First-principles data

α-manganese monotelluride in P63/mmc, hexagonal, spins alternating (10-10) planes | DFT (PBEsol) | net spin moment 0.00 Bohr magnetons per atom
Ge3Si in P3m1, -1.5% biaxial strain in the (0001) plane | r2SCAN meta-GGA (remark: without LO-TO splitting) | maximum zone-center phonon frequency (no LO-TO splitting) 415 1/cm